Calculated properties

reactant complex of the gas-phase abstraction Rh(EtCp)(chd) + CH3 → Rh(cyclo[C(CHCH3)CHCHCHCH])(chd) + CH4, doublet; chd: 1,3-cyclohexadiene / PBE0-D3(BJ)//ωB97X-D3(BJ) (remark: not checked against measurements) / enthalpy at 298 K relative to the separated reactants: -5.7 kJ/mol
intermediate of the gas-phase silylation Ta(N(CH3)2)5 + SiH2Cl2 → Ta(N(CH3)2)4(SiHCl2) + HN(CH3)2, total spin 0, its only reacting bonds being the reactant-side Ta-N and the product-side H-N / PW6B95-D3(BJ)//ωB97X-D3(BJ) (remark: not checked against measurements) / enthalpy at 298 K relative to the separated reactants: 31.7 kJ/mol
gas-phase Zn(C2H5)2 + Si2Cl6 silylation product complex before separation into Zn(SiCl3)(C2H5) and SiCl3CH2CH3, multiplicity: singlet / r2SCAN-D4//ωB97X-D3(BJ) (remark: not checked against measurements) / enthalpy at 298 K relative to the separated reactants: -102.2 kJ/mol
pre-reactive complex for gas-phase ligand exchange between ScBr3 and SiH2Cl2 to form ScHBr2 and SiHBrCl2, multiplicity: singlet / r2SCAN-D4//ωB97X-D3(BJ) (remark: not checked against measurements) / enthalpy at 298 K relative to the separated reactants: -65.8 kJ/mol
reactant complex of the gas-phase protolysis CuI + (CH3)3CNH2 → Cu((CH3)3CNH) + HI, multiplicity: singlet / ωB97M-V//ωB97X-D3(BJ) (remark: not checked against measurements) / enthalpy at 298 K relative to the separated reactants: -165.1 kJ/mol
the product complex of the gas-phase ligand exchange TiHCl3 + SiH4 → TiH2Cl2 + SiH3Cl, singlet / ωB97M-V//ωB97X-D3(BJ) (remark: not checked against measurements) / enthalpy at 298 K relative to the separated reactants: 65.2 kJ/mol
pre-reaction complex of the gas-phase protolysis Ga(NH2)F2 + NH3 → Ga(NH2)2F + HF, multiplicity: singlet / PBE0-D3(BJ)//ωB97X-D3(BJ) (remark: not checked against measurements) / enthalpy at 298 K relative to the separated reactants: -119.6 kJ/mol
pre-reaction complex for the gas-phase abstraction reaction Ta(CH3)3Cl2 + CH3 → Ta(CH2)(CH3)2Cl2 + CH4, S = 1/2 / ωB97M-V//ωB97X-D3(BJ) (remark: not checked against measurements) / enthalpy at 298 K relative to the separated reactants: -2.2 kJ/mol
reactant complex of the gas-phase oxidative addition Ir(MeCp) + Cl2 → Ir(MeCp)Cl2, triplet spin state / r2SCAN-D4//ωB97X-D3(BJ) (remark: not checked against measurements; strong spin-orbit coupling is left out) / enthalpy at 298 K relative to the separated reactants: -22.7 kJ/mol
the product complex of the gas-phase ligand exchange BH2CH3 + SiH4 → BH3 + SiH3CH3, singlet / r2SCAN-D4//ωB97X-D3(BJ) (remark: not checked against measurements) / enthalpy at 298 K relative to the separated reactants: -49.6 kJ/mol
post-reaction complex of the ligand exchange SnH(CH3)3 + AlH3 → SnH2(CH3)2 + AlH2(CH3) in the gas phase, multiplicity: singlet / ωB97M-V//ωB97X-D3(BJ) (remark: not checked against measurements) / enthalpy at 298 K relative to the separated reactants: -56.9 kJ/mol
the product complex of the gas-phase protolysis Sc(Me-amd)Cp2 + HCOOH → Sc(HCOO)Cp2 + HMe-amd, singlet; HMe-amd: N,N'-dimethylacetamidine, Me-amd: N,N'-dimethylacetamidinate / PW6B95-D3(BJ)//ωB97X-D3(BJ) (remark: not checked against measurements) / enthalpy at 298 K relative to the separated reactants: -117.1 kJ/mol
reactant complex of the gas-phase oxidative addition Cu(acac) + CH3OH → CuH(CH3O)(acac), singlet; acac: acetylacetonate / PBE0-D3(BJ)//ωB97X-D3(BJ) (remark: not checked against measurements) / enthalpy at 298 K relative to the separated reactants: -70.2 kJ/mol
intermediate formed when IrHF5 undergoes gas-phase ligand exchange with AlH3 to yield IrH2F4 and AlH2F, S = 3/2, reacting bonds limited to Ir-F (old) and Al-F (new) / PBE0-D3(BJ)//ωB97X-D3(BJ) (remark: not checked against measurements; strong spin-orbit coupling is left out) / enthalpy at 298 K relative to the separated reactants: -267.6 kJ/mol
pre-reaction complex of the gas-phase protolysis MoOCl3 + H2O2 → MoO(OOH)Cl2 + HCl, S = 1/2 / ωB97M-V//ωB97X-D3(BJ) (remark: not checked against measurements) / enthalpy at 298 K relative to the separated reactants: -84.9 kJ/mol
reactant complex of the gas-phase ligand exchange Ta((CH3)3CN)(N(CH3)2)3 + Al(CH3)3 → Ta((CH3)3CN)(N(CH3)2)2(CH3) + Al(N(CH3)2)(CH3)2, multiplicity: singlet / ωB97M-V//ωB97X-D3(BJ) (remark: not checked against measurements) / enthalpy at 298 K relative to the separated reactants: -98.9 kJ/mol
an intermediate of the gas-phase ligand exchange CrO2Cl2 + AlH(CH3)2 → CrH(O)2Cl + Al(CH3)2Cl, singlet, with both the old and the new bonds / r2SCAN-D4//ωB97X-D3(BJ) (remark: not checked against measurements) / enthalpy at 298 K relative to the separated reactants: -98.0 kJ/mol
the reactant complex of the gas-phase protolysis Ta(CH3O)(CH3)2Cl2 + CH3OH → Ta(CH3O)2(CH3)Cl2 + CH4, singlet / ωB97M-V//ωB97X-D3(BJ) (remark: not checked against measurements) / enthalpy at 298 K relative to the separated reactants: -42.8 kJ/mol
pre-reaction complex of the gas-phase protolysis RuF5 + HI → RuF4I + HF, spin-3/2 state / ωB97M-V//ωB97X-D3(BJ) (remark: not checked against measurements) / enthalpy at 298 K relative to the separated reactants: -80.2 kJ/mol
pre-reaction complex of the gas-phase protolysis W(CH3)6 + HCOOH → W(HCOO)(CH3)5 + CH4, multiplicity: singlet / r2SCAN-D4//ωB97X-D3(BJ) (remark: not checked against measurements) / enthalpy at 298 K relative to the separated reactants: -15.7 kJ/mol
gas-phase NbF5 + SiHCl → Nb(SiHClF)F4 insertion intermediate, singlet, containing both reactant and product bonds, off the reaction pathway / r2SCAN-D4//ωB97X-D3(BJ) (remark: not checked against measurements) / enthalpy at 298 K relative to the separated reactants: -92.7 kJ/mol
post-reaction complex of the ligand exchange RuCl4 + AlI3 → RuCl3I + AlClI2 in the gas phase, multiplicity: singlet / r2SCAN-D4//ωB97X-D3(BJ) (remark: not checked against measurements; a ground state's spin is unsure; spin-contaminated) / enthalpy at 298 K relative to the separated reactants: -131.3 kJ/mol
the product complex of the gas-phase ligand exchange RuOF4 + AlI3 → RuOF3I + AlFI2, singlet / PW6B95-D3(BJ)//ωB97X-D3(BJ) (remark: not checked against measurements) / enthalpy at 298 K relative to the separated reactants: -223.9 kJ/mol
the reactant complex of the gas-phase ligand exchange Mo((CH3)3CN)2(N(CH3)2)2 + SiH2Cl2 → MoH((CH3)3CN)2(N(CH3)2) + SiHCl2N(CH3)2, singlet / PW6B95-D3(BJ)//ωB97X-D3(BJ) (remark: not checked against measurements) / enthalpy at 298 K relative to the separated reactants: -39.7 kJ/mol
the reactant complex of the gas-phase protolysis Sc(acac)3 + HCl → Sc(acac)2Cl + Hacac, singlet; Hacac: acetylacetone (enol), acac: acetylacetonate / ωB97M-V//ωB97X-D3(BJ) (remark: not checked against measurements) / enthalpy at 298 K relative to the separated reactants: -33.9 kJ/mol
reactant complex of the gas-phase ligand exchange TiCpCl3 + AlCl3 → TiCl4 + AlCpCl2, multiplicity: singlet / PW6B95-D3(BJ)//ωB97X-D3(BJ) (remark: not checked against measurements) / enthalpy at 298 K relative to the separated reactants: -78.0 kJ/mol
pre-reaction complex for the gas-phase abstraction reaction Ga(CH3)3 + NH2 → Ga(CH2)(CH3)2 + NH3, S = 1/2 / PBE0-D3(BJ)//ωB97X-D3(BJ) (remark: not checked against measurements) / enthalpy at 298 K relative to the separated reactants: -88.3 kJ/mol
gas-phase GaF3 + Si2Cl6 silylation product complex before separation into Ga(SiCl3)F2 and SiCl3F, multiplicity: singlet / r2SCAN-D4//ωB97X-D3(BJ) (remark: not checked against measurements) / enthalpy at 298 K relative to the separated reactants: -133.1 kJ/mol
the reactant complex of the gas-phase oxidative addition Rh(EtCp)(CO) + H2S → RhH(EtCp)(SH)(CO), singlet / PW6B95-D3(BJ)//ωB97X-D3(BJ) (remark: not checked against measurements) / enthalpy at 298 K relative to the separated reactants: -121.9 kJ/mol
pre-reaction complex of the gas-phase protolysis WCl5 + PH3 → W(PH2)Cl4 + HCl, S = 1/2 / r2SCAN-D4//ωB97X-D3(BJ) (remark: not checked against measurements; strong spin-orbit coupling is left out) / enthalpy at 298 K relative to the separated reactants: -70.1 kJ/mol
product-complex minimum on the gas-phase potential energy surface for the protolysis MoH(O)2Cl + H2 → MoH2(O)2 + HCl, multiplicity: singlet / ωB97M-V//ωB97X-D3(BJ) (remark: not checked against measurements) / enthalpy at 298 K relative to the separated reactants: 107.1 kJ/mol
product complex of the gas-phase protolysis RuOF4 + HN(CH3)2 → RuO(N(CH3)2)F3 + HF, multiplicity: singlet / PBE0-D3(BJ)//ωB97X-D3(BJ) (remark: not checked against measurements) / enthalpy at 298 K relative to the separated reactants: -143.1 kJ/mol